Computed values

FeN3O3Br [P63mc], at 1 GPa; r²SCAN+D3(BJ) (remark: doubtful); harmonic average of the effective mass of holes over crystal directions: 3.007 m_0